First-principles data

Compound & Symmetry & Case & Theory & Result \\
\hline
MgZnSi2P4 & I-4 & - & HSEsol & formation enthalpy -0.42 eV per atom \\
Sc3Ni2Si3 & Cmcm & (041) surface, no spin & r2SCAN & surface formation energy 1.56 J/m² \\